formula & symmetry & system & functional & remark & result \\
\hline
monoclinic GaAlBAs$_3$ & Cm & Si$_\text{As}$ (site 1 of 3), 1 in 18 & HSE06 & - & computed widest gap near the Fermi level 0.898 eV; computed gap between filled and empty levels 0.000 eV \\
tetragonal Si$_5$CGe$_4$ & I-4 & vanadium substituting for silicon (next to 1 C), 1 in 15 & RS-DDH & - & computed widest gap near the Fermi level 0.769 eV; computed gap between filled and empty levels 0.769 eV; net spin moment of the cell 1 μB; largest spin moment on one atom 1.125 μB \\
tetragonal Rh$_5$Ge$_7$ & I4mm & As$_\text{Ge}$ (site 1 of 3), 1 in 21 & r2SCAN & - & substitution energy -0.26 eV \\
tetragonal SnTe$_3$(110) surface & P4/nmm & 9.3 Å film & PET-OMAD-S (machine-learned potential) & - & surface energy 0.18 J/m² \\
monoclinic Y$_3$Cu$_2$Zn$_4$(110) surface & C2/m & 7.9 Å film & WC & doubtful: it includes the strain energy of another functional's geometry & surface energy 1.39 J/m² \\
monoclinic Ca$_5$As$_4$P$_4$ & C2/m & Sn$_\text{As}$, 1 in 8 & HSE06 & - & computed widest gap near the Fermi level 0.350 eV; computed gap between filled and empty levels 0.350 eV; largest spin moment on one atom 0.296 μB \\
tetragonal ordered Cd$_{0.2}$Zn$_{0.8}$Te & I-4 & neutral Te$_\text{i}$, 30-atom cell, from the pure elements & r2SCAN+SOC & doubtful: it includes the strain energy of another functional's geometry & defect formation energy 2.48 eV \\
SnAsSe3 & R3m & - & PET-OMat-S (machine-learned potential) & doubtful: it includes the strain energy of another functional's geometry & energy of formation -0.21 eV per atom \\